substrate-free HfO2 film 4 cation layers thick, cut parallel to the (110) plane of the non-polar Pbcn crystal, indexed on a 4.9 × 5.7 × 5.2 Å cell, bare
functional: r2SCAN+rVV10
remark: not checked against measurements
surface energy γ (mean of both faces): 1.8 J/m^2
E − E(bulk monoclinic P21/c): 676.7 meV per cation
ΔE_bulk of the parent phase relative to the m-phase (P21/c): 120.4 meV per cation
size of the vacuum-level shift from one face to the other: 0.00 eV

Bi segregated to a substitutional site at the Σ5 (210)[001] STGB in fcc Cu, one Bi atom per 0.14 nm² of boundary, pulled along its normal at 0 K with the lateral lattice held, 30-site bicrystal 3.6 Å across at its narrowest with boundaries 12 Å apart, strain counted from the clean bicrystal's length, tension positive
functional: DFT-PBEsol
normal stress σn (ε = 0%): -15.4 GPa
normal stress σn (ε = 3%): -8.0 GPa
normal stress σn (ε = 6%): -1.9 GPa
normal stress σn (ε = 9%): 2.7 GPa
normal stress σn (ε = 12%): 6.0 GPa
normal stress σn (ε = 15%): 8.5 GPa

HF-treated bixbyite Y2O3(111) (bare before treatment, 3.1 HF/nm² adsorbed), 1.94 nm² cell
functional: r2SCAN+rVV10
⟨q_Bader⟩ before modification, surface O sites taking up 1 added H: -1.45 e
final-state mean Bader charge of surface oxygen bonded to 1 added H: -1.36 e
initial mean bond distance to back-bonded Y neighbors, intact bonds, for surface O that takes up 1 added H: 2.198 angstrom
mean O–Y back-bond length after modification, intact back bonds of surface O bonded to 1 added H: 2.458 angstrom

orthorhombic ZrCuSi (Pnma), r2SCAN structure, axes b < a < c
functional: HSE06 + Boltzmann transport with a constant relaxation time
remark: the same calculation in r2SCAN missed its lab check on Hall coefficients for a constant mean free path
low-field ordinary Hall constant at 295 K for a field applied along the a direction (positive if hole-like): 4.32 ×10⁻¹⁰ m³/C
ordinary Hall coefficient for B ∥ b and ωcτ ≪ 1 at 295 K (RH < 0 for electrons): 4.50 ×10⁻¹⁰ m³/C
ordinary Hall coefficient R0 in the low-field limit (T = 295 K, H ∥ c, negative for electrons): 3.11 ×10⁻¹⁰ m³/C
orientationally averaged weak-field ordinary Hall coefficient at 295 K: 3.98 ×10⁻¹⁰ m³/C

gas-phase reaction Si(NMe2)4 + H2S → Si(NMe2)3(SH) + HNMe2
functional: r2SCAN-D4//PBE0-D3(BJ)
remark: not checked against measurements
enthalpy change of the reaction at 298 K: 1.0 kJ mol⁻¹

hydrolytic cleavage of the silicon–germanium bond of the SiGe model compound SiH(GeH3)2-GeH3 by H2O in an aqueous medium, 3 further explicit waters, in pure water, associative path
functional: r2SCAN-D4/SMD//B3LYP-D4
remark: this method missed its lab check; in ωB97M-V/SMD it lies below a neighboring minimum, so is no barrier from that side
free energy of activation from the separated reactants to the first transition state at 25 °C (Si–O bond formation with 2 hydrogen transfers): 103.0 kJ mol⁻¹
relative free energy of TS2 at 25 °C (Si-Ge cleavage, separated reactants taken as zero): 115.6 kJ mol⁻¹

wurtzite AlN co-doped with B (8.33% of cation sites) and Gd (8.33% of cation sites), stress-free, one quasi-random Al40B4Gd4N48 cell
functional: r2SCAN+rVV10
open-circuit LA velocity along c, vL^D: 9.50 km s⁻¹

clean monoclinic ZrO2(-111) surface, ligand transfer O* + Hacnac → O-H* + acnac* (acnac = 4-iminopent-2-en-2-olate), which hands acnac to a top Zr atom (originally bonded to 6 O), 1.33 nm² cell
functional: transition-state theory on HSE06-D3(BJ)//r2SCAN+rVV10
remark: not checked against measurements; the barrier may be largely the molecule's release from another site
log10 of the first-order rate constant in s⁻¹ for reaction of the adsorbed reactant at 150 °C: 9.3
log10 of the first-order rate constant in s⁻¹ for reaction of the adsorbed reactant at 250 °C: 9.9
log10 of the first-order rate constant in s⁻¹ for reaction of the adsorbed reactant at 350 °C: 10.4